First-principles data

## InGaZnO₄ quenched into the amorphous state at 270 K ps⁻¹, O atom (bonded to 1 In, 2 Ga and 1 Zn; 3.65 Å from the defect) at interstitial H (charge +1; as a hydroxyl; nearest metals Ga at 2.3 Å, Ga at 2.7 Å, Zn at 2.7 Å, In at 2.8 Å and Zn at 3.0 Å)
r2SCAN results
remark: such values missed their lab check; a learned potential made the glass
C_Q(¹⁷O): 3.35 MHz
quadrupolar asymmetry parameter ηQ: 0.77